| compound | method | remark | result |
|---|---|---|---|
| lone scandium atom on a free-standing one-layer 1T-ZrS2 membrane with one missing S atom in the top face | rev-vdW-DF2 on r²SCAN+rVV10 geometries | the same calculation in r2SCAN+rVV10 missed its lab check | E_ads at the most favorable site, referenced to the isolated atom, positive for binding 4.98 eV; energy at the most stable site relative to an adatom on the pristine sheet -0.05 eV |
| single Mn atom on free-standing ML 1T-HfS2 with a top-bottom S vacancy pair at the shortest possible separation | rev-vdW-DF2 on r²SCAN+rVV10 geometries | not checked against measurements | through-plane migration barrier across the sheet from the landing site 1.55 eV |